TaSiC2 (P3m1) by DFT (PBE) (remark: doubtful: it includes the strain energy of another functional's geometry) => formation energy from the elements 0.00 eV/atom